DFT results

DFT (r2SCAN) gives intermetallic Ni3Pd (I4/mmm) a mean Bader charge (Ni) of 0.13 e and a mean Bader charge (Pd) of -0.39 e.

DFT (r2SCAN) predicts that the scandium rhodium iridium carbide Sc2Rh4Ir2C (I4/mmm) has a states at Fermi level with spin-orbit coupling of 0.49 per eV per atom and a cohesive energy with spin-orbit coupling of 6.17 eV/atom.

DFT (r2SCAN) gives intermetallic YTa2Fe2 (I4/mmm) a colour CIELAB (L*) of 78, a colour CIELAB (a*) of -2, a colour CIELAB (b*) of 0.00 and a colour CIELAB (C*) of 2.

DFT (r2SCAN) predicts that the barium mercury palladium oxide Ba2Hg3Pd7O14 (C2/m) has an electrons per atom (filled shells, O 2p) of 4.9 and a band centre from the Fermi level (filled shells, O 2p) of -4.13 eV.

r²SCAN+rVV10 gives the cesium promethium erbium telluride Cs3Pm2ErTe6 (C2/m) a mean electron effective mass of 0.47 electron masses.

DFT (r2SCAN) predicts that intermetallic Y3RhPt2 (Cmmm) has a resistivity times mean free path along worst axis of 11.2 ×10⁻¹⁶ Ω m².

r²SCAN+rVV10 predicts that AsBi3Se3 (P21/m) has an elastic constant (C44) of 11.0 GPa, an elastic constant (C55) of 5.3 GPa, an elastic constant (C66) of 26.3 GPa, an elastic constant (C15) of 1.6 GPa, an elastic constant (C25) of 2.7 GPa and an elastic constant (C35) of 1.2 GPa.

DFT (r2SCAN) predicts that intermetallic CrPd12Zn3 (P4/mmm) has a field gradient Vzz (Cr) of 0.78 ×10²¹ V/m², a field gradient's asymmetry (Cr) of 0.00, a quadrupole coupling size (Cr) of 2.84 MHz and a highest NQR line (Cr) of 1.42 MHz.